| crystal | case | method | remark | result |
|---|---|---|---|---|
| SiO2(101) surface in the α-cristobalite phase with a silanol number of 4.9 OH/nm² (single silanols) | etch step (*O)2HfF2 + HCl(g) → (*O)HfClF2···*OH (HCl adding across the Hf-O back bond; once the site has reacted with 1 HF; Hf in place of the reacting Si atom; the site also has a dative bond to *OH), A_cell = 1.63 nm² | RPBE//r²SCAN+rVV10 | r2SCAN+rVV10 missed its lab check on barriers | forward barrier from the adsorbed state 0.22 eV; ETS (relative to separated reactants) 0.26 eV; reverse activation energy 0.32 eV; overall barrier height (largest energy of any state relative to any preceding state) 0.26 eV |
| Si(110) surface with each topmost Si atom bonded to one H atom | etch step (*Si)SiF3 + HF(g) + HF(g) → *SiH + HF(g) + SiF4(g) (HF breaking the last Si-Si back bond, with a second HF as the proton's relay; once the site has reacted with 2 HF), A_cell = 1.25 nm² | HSE06-D3(BJ)//r²SCAN+rVV10 | r2SCAN+rVV10 missed its lab check on barriers | forward barrier from the adsorbed state 2.01 eV; ETS (relative to separated reactants) 1.44 eV |